Calculated properties

Calculations on RuNbO4 (Cmmm, #65) with r2SCAN, from the optical spectrum yield a Drude plasma frequency of 2.80 eV.
Calculations on ordered ScSe0.75S0.25 (Cmmm, #65) with r2SCAN, from the optical spectrum yield a Drude plasma frequency of 3.63 eV.
Calculations on Sc2BiTe (Pbcm, #57) with r2SCAN+rVV10, from the optical spectrum yield a Drude plasma frequency of 3.00 eV.
Calculations on Sn4Se4Br (P-3m1, #164) with r2SCAN+rVV10, from the optical spectrum yield a Drude plasma frequency of 2.34 eV.